First-principles data

Compound	Method	Remark	Formation energy [eV]
4-fold vacancy next to a single Y atom in polar HfO$_2$ (Δμ(O) = −4.5 eV)	r2SCAN (Freysoldt)	Fermi level 2 eV below the conduction edge	2.11